1. loss of a C atom from CCHCHCCHC* to the Rh(111) surface, leaving CHCCHCHC* + C*: harmonic transition-state theory on rev-vdW-DF2 (remark: this method missed its lab check on barriers) log10(k1/s⁻¹), forward step, T = 200 °C -0.4, log10(k1/s⁻¹), forward step, T = 300 °C 2.0, log10(k1/s⁻¹), forward step, T = 400 °C 3.8, log10 kb (s⁻¹ per site, unit coverages) at 300 °C 3.1
2. PH3* → PH2* + H* on Ru(0001): harmonic transition-state theory on rev-vdW-DF2 (remark: this method missed its lab check on barriers; the saddle is mainly another motion than the bond's breaking) log10(k1/s⁻¹), forward step, T = 200 °C 11.3, log10(k1/s⁻¹), forward step, T = 300 °C 11.4, log10(k1/s⁻¹), forward step, T = 400 °C 11.5, log10 kb (s⁻¹ per site, unit coverages) at 300 °C 0.5, log10 of the reactive uptake coefficient per gas-surface collision at T = 300 °C 0.0
3. C6* (chain) → 2 CCC* on Si-terminated CoSi2(111), chain-C6: a chain of bare carbon atoms: harmonic transition-state theory on RPBE//rev-vdW-DF2 (remark: the surface itself rearranges; a much lower path may exist) log10(k1/s⁻¹), forward step, T = 200 °C -7.9, log10(k1/s⁻¹), forward step, T = 300 °C -4.1, log10(k1/s⁻¹), forward step, T = 400 °C -1.3, log10 kb (s⁻¹ per site, unit coverages) at 300 °C 5.4
4. CH2CHCH2 + O → CH2CHCH + OH reaction with all species adsorbed on Mo(110): harmonic transition-state theory on rev-vdW-DF2 (remark: this method missed its lab check on barriers) log10 of the forward reaction rate per site in s⁻¹ at unit coverages and 200 °C -0.3, log10 of the forward reaction rate per site in s⁻¹ at unit coverages and 300 °C 2.0, log10 of the forward reaction rate per site in s⁻¹ at unit coverages and 400 °C 3.7, log10 kb (s⁻¹ per site, unit coverages) at 300 °C 8.5
5. *CH2C(CH2)NH2 → *CH2C(CH2)NH + *H on theta-CuAl2(001) (Al-terminated): harmonic transition-state theory on r²SCAN+rVV10//rev-vdW-DF2 (remark: the same calculation in rev-vdW-DF2 missed its lab check on barriers) log10(k1/s⁻¹), forward step, T = 200 °C 3.7, log10(k1/s⁻¹), forward step, T = 300 °C 5.2, log10(k1/s⁻¹), forward step, T = 400 °C 6.2
6. decomposition of adsorbed CH3NH2 to adsorbed CH3 and adsorbed NH2 on the Cu(111) surface: harmonic transition-state theory on optB88-vdW//rev-vdW-DF2 (remark: the same calculation in rev-vdW-DF2 missed its lab check on barriers) log10(k1/s⁻¹), forward step, T = 200 °C -9.3, log10(k1/s⁻¹), forward step, T = 300 °C -5.3, log10(k1/s⁻¹), forward step, T = 400 °C -2.5, log10 kb (s⁻¹ per site, unit coverages) at 300 °C 0.3, log10 of the reactive uptake coefficient per gas-surface collision at T = 300 °C -14.7
7. SiClI* dissociation to SiCl* + I* on Si-terminated IrSi(011) (cell axes ordered b < a < c): harmonic transition-state theory on rev-vdW-DF2 (remark: this method missed its lab check on barriers; no saddle, as the path falls straight to the products) log10(k1/s⁻¹), forward step, T = 200 °C 9.2, log10(k1/s⁻¹), forward step, T = 300 °C 9.8, log10(k1/s⁻¹), forward step, T = 400 °C 10.2, log10 kb (s⁻¹ per site, unit coverages) at 300 °C 10.1
8. dissociation of adsorbed Mo(OH) into adsorbed MoO and H on Mo/N-terminated β-Mo2N(001): harmonic transition-state theory on r²SCAN+rVV10//rev-vdW-DF2 (remark: the same calculation in rev-vdW-DF2 missed its lab check on barriers) log10(k1/s⁻¹), forward step, T = 200 °C 0.4, log10(k1/s⁻¹), forward step, T = 300 °C 2.3, log10(k1/s⁻¹), forward step, T = 400 °C 3.6, log10 kb (s⁻¹ per site, unit coverages) at 300 °C -0.7
9. CH3CH2C(O)CCHCHCH* → CH3CH2C(O)CCHCHC* + H* on Co(0001): harmonic transition-state theory on rev-vdW-DF2 (remark: this method missed its lab check on barriers) log10(k1/s⁻¹), forward step, T = 200 °C 9.4, log10(k1/s⁻¹), forward step, T = 300 °C 10.2, log10(k1/s⁻¹), forward step, T = 400 °C 10.7, log10 kb (s⁻¹ per site, unit coverages) at 300 °C 8.7
10. the reaction cyclo[C(CH2CH3)(SiH)CHCHCHCH]* → cyclo[C(CH2CH3)(Si)CHCHCHCH]* + H* on Ni-terminated δ-Ni2Si(100) (axes b < a < c): harmonic transition-state theory on r²SCAN+rVV10//rev-vdW-DF2 (remark: the same calculation in rev-vdW-DF2 missed its lab check on barriers) log10(k1/s⁻¹), forward step, T = 200 °C 13.0, log10(k1/s⁻¹), forward step, T = 300 °C 13.0, log10(k1/s⁻¹), forward step, T = 400 °C 13.1, log10 kb (s⁻¹ per site, unit coverages) at 300 °C 11.1
11. reaction TiBr* + H* → Ti* + HBr* on Al-terminated γ-TiAl(110): harmonic transition-state theory on rev-vdW-DF2 (remark: this method missed its lab check on barriers; only an estimate, as no saddle converged) log10 of the forward reaction rate per site in s⁻¹ at unit coverages and 200 °C -14.3, log10 of the forward reaction rate per site in s⁻¹ at unit coverages and 300 °C -9.5, log10 of the forward reaction rate per site in s⁻¹ at unit coverages and 400 °C -6.1, log10 kb (s⁻¹ per site, unit coverages) at 300 °C 12.0
12. reaction Ru(dmbd)(CO)2* → Ru(CO)2* + dmbd* on Al-terminated RuAl(100), dmbd: 2,3-dimethylbutadiene: harmonic transition-state theory on optB88-vdW//rev-vdW-DF2 (remark: the same calculation in rev-vdW-DF2 missed its lab check on barriers; the saddle is mainly another motion than the bond's breaking) log10(k1/s⁻¹), forward step, T = 200 °C 5.4, log10(k1/s⁻¹), forward step, T = 300 °C 6.7, log10(k1/s⁻¹), forward step, T = 400 °C 7.5, log10 kb (s⁻¹ per site, unit coverages) at 300 °C -1.2
13. the reaction MoBr2* + H* → MoBr* + HBr* on Si-terminated Mo3Si(110): harmonic transition-state theory on optB88-vdW//rev-vdW-DF2 (remark: the same calculation in rev-vdW-DF2 missed its lab check on barriers) log10 of the forward reaction rate per site in s⁻¹ at unit coverages and 200 °C 0.7, log10 of the forward reaction rate per site in s⁻¹ at unit coverages and 300 °C 3.0, log10 of the forward reaction rate per site in s⁻¹ at unit coverages and 400 °C 4.6, log10 kb (s⁻¹ per site, unit coverages) at 300 °C 12.6
14. the reaction W(C6H6)2* → W(cyclo[CCHCHCHCHCH])(C6H6)* + H* on Si-terminated tetragonal WSi2(112): harmonic transition-state theory on rev-vdW-DF2 (remark: this method missed its lab check on barriers; the barrier may be too low, as DFT didn't follow the whole path; the barrier may be far too high, as the path may not begin at the reactant's lowest pose; no saddle, as the path falls straight to the products) log10(k1/s⁻¹), forward step, T = 200 °C 9.3, log10(k1/s⁻¹), forward step, T = 300 °C 9.9, log10(k1/s⁻¹), forward step, T = 400 °C 10.3, log10 kb (s⁻¹ per site, unit coverages) at 300 °C -10.8, log10 of the reactive uptake coefficient per gas-surface collision at T = 300 °C 0.0
15. loss of one H atom from adsorbed CNH to the surface, forming CN* and H*, on Si-terminated NbSi2(10-12): harmonic transition-state theory on optB88-vdW//rev-vdW-DF2 (remark: the same calculation in rev-vdW-DF2 missed its lab check on barriers; the surface itself rearranges) log10(k1/s⁻¹), forward step, T = 200 °C 0.9, log10(k1/s⁻¹), forward step, T = 300 °C 3.2, log10(k1/s⁻¹), forward step, T = 400 °C 4.8, log10 kb (s⁻¹ per site, unit coverages) at 300 °C 3.6
16. decomposition of adsorbed cyclo[CH(O)CH2CH2CHCHCH] to adsorbed 1,3-cyclohexadiene and adsorbed O on W(110), chd: 1,3-cyclohexadiene: harmonic transition-state theory on r²SCAN+rVV10//rev-vdW-DF2 (remark: the same calculation in rev-vdW-DF2 missed its lab check on barriers) log10(k1/s⁻¹), forward step, T = 200 °C 10.4, log10(k1/s⁻¹), forward step, T = 300 °C 11.0, log10(k1/s⁻¹), forward step, T = 400 °C 11.3, log10 kb (s⁻¹ per site, unit coverages) at 300 °C -3.8
17. surface reaction Al(C2H5)(ads) + H(ads) → Al(ads) + C2H6(ads) on Al-terminated Al3Ti(110): harmonic transition-state theory on rev-vdW-DF2 (remark: this method missed its lab check on barriers) log10 of the forward reaction rate per site in s⁻¹ at unit coverages and 200 °C -5.0, log10 of the forward reaction rate per site in s⁻¹ at unit coverages and 300 °C -1.8, log10 of the forward reaction rate per site in s⁻¹ at unit coverages and 400 °C 0.4, log10 kb (s⁻¹ per site, unit coverages) at 300 °C -2.7
18. cleavage of CHCCHCHCC* into CHCCH* and CHCC* on PtSi(011) terminated by Si (axis convention b < a < c): harmonic transition-state theory on rev-vdW-DF2 (remark: this method missed its lab check on barriers) log10(k1/s⁻¹), forward step, T = 200 °C -9.6, log10(k1/s⁻¹), forward step, T = 300 °C -5.6, log10(k1/s⁻¹), forward step, T = 400 °C -2.8, log10 kb (s⁻¹ per site, unit coverages) at 300 °C 0.6
19. CH2CCHCH* → CH2CCHC* + H* on Ir(111): harmonic transition-state theory on rev-vdW-DF2 (remark: this method missed its lab check on barriers) log10(k1/s⁻¹), forward step, T = 200 °C 9.0, log10(k1/s⁻¹), forward step, T = 300 °C 9.7, log10(k1/s⁻¹), forward step, T = 400 °C 10.2, log10 kb (s⁻¹ per site, unit coverages) at 300 °C 8.7
20. CCCC* ⟶ 2 C2* on tetragonal MoSi2(112) with Si termination: harmonic transition-state theory on r²SCAN+rVV10//rev-vdW-DF2 (remark: the same calculation in rev-vdW-DF2 missed its lab check on barriers; the saddle has no imaginary mode on a rigid slab; the surface itself rearranges; the barrier may be too low, as DFT didn't follow the whole path) log10(k1/s⁻¹), forward step, T = 200 °C -5.8, log10(k1/s⁻¹), forward step, T = 300 °C -2.3, log10(k1/s⁻¹), forward step, T = 400 °C 0.2, log10 kb (s⁻¹ per site, unit coverages) at 300 °C 5.3
21. the reaction Ni(Me-amd)* → Ni(CH3NC(CH2)NCH3)* + H* on Si-terminated NiSi2(111), Me-amd: N,N'-dimethylacetamidinate: harmonic transition-state theory on r²SCAN+rVV10//rev-vdW-DF2 (remark: the same calculation in rev-vdW-DF2 missed its lab check on barriers) log10(k1/s⁻¹), forward step, T = 200 °C -2.9, log10(k1/s⁻¹), forward step, T = 300 °C -0.4, log10(k1/s⁻¹), forward step, T = 400 °C 1.5, log10 kb (s⁻¹ per site, unit coverages) at 300 °C 7.4
22. surface step cyclo[CH(SiI)CHCHCHCH]* → (Cp)* + SiI* on the Si-terminated C54-TiSi2(111) surface: harmonic transition-state theory on rev-vdW-DF2 (remark: this method missed its lab check on barriers) log10(k1/s⁻¹), forward step, T = 200 °C 5.7, log10(k1/s⁻¹), forward step, T = 300 °C 7.0, log10(k1/s⁻¹), forward step, T = 400 °C 7.8
23. elementary step AlH(CH3)* → Al(CH3)* + H* at the Al/Sc-terminated (111) surface of Al3Sc: harmonic transition-state theory on optB88-vdW//rev-vdW-DF2 (remark: the same calculation in rev-vdW-DF2 missed its lab check on barriers; no saddle was found on the path) log10(k1/s⁻¹), forward step, T = 200 °C 9.2, log10(k1/s⁻¹), forward step, T = 300 °C 10.0, log10(k1/s⁻¹), forward step, T = 400 °C 10.6, log10 kb (s⁻¹ per site, unit coverages) at 300 °C 9.5
24. reaction Ni(cyclo[CCHCHCHCH])(Cp)* → Ni(Cp)* + cyclo[CCHCHCHCH]* on Ni(111): harmonic transition-state theory on r²SCAN+rVV10//rev-vdW-DF2 (remark: the same calculation in rev-vdW-DF2 missed its lab check on barriers; no saddle, and the path may rise further) log10(k1/s⁻¹), forward step, T = 200 °C 4.3, log10(k1/s⁻¹), forward step, T = 300 °C 5.7, log10(k1/s⁻¹), forward step, T = 400 °C 6.7, log10 kb (s⁻¹ per site, unit coverages) at 300 °C 12.6